DFT results

Formula & Space group & System & Method & Remark & Result \\
\hline
rock-salt YSb & Fm$\bar{3}$m, #225 & - & GGA-PBEsol & - & electronic density of states near the Fermi level (within about 0.4 eV) 0.170 states/eV per atom \\
BaSr & - & (010)-oriented film, t$_{film}$ ≈ 13 Å, surface ∥ parent {110}_cubic & GGA-PBEsol & - & work function Φ 2.60 eV \\
V$_5$B$_2$Pb & I4/mcm, #140 & - & DFT-LDA & - & calculated band gap E$_g$ 0.00 eV \\
HfPtSe$_2$Te$_2$ & Pm, #6 & ultrathin sheet, number of layers: 2 & PBE+D3(BJ) & doubtful & work function Φ 5.03 eV \\
TiCo$_2$Mn & Fm$\bar{3}$m, #225 & (110) surface, 4.0 Å thick & r²SCAN & doubtful: it includes the strain energy of another functional's geometry & surface energy per unit area 2.60 J/m² \\
Al$_5$GaN$_6$ & P31m, #157 & (10$\bar{1}$0) surface, 14.1 Å thick & GGA-PBEsol & - & surface energy per unit area 2.40 J/m² \\
Zn$_2$SeTe & R3m, #160 & $\mathrm{Cl_{Se}}$ defect, on 1 of 7 sublattice sites & GGA-PBEsol & - & substitutional energy 1.02 eV \\
wurtzite GaP & P63mc & neutral Ga interstitial, 36-atom cell, Ga-rich & PET-OMat-S (machine-learned potential) & - & formation enthalpy 2.38 eV \\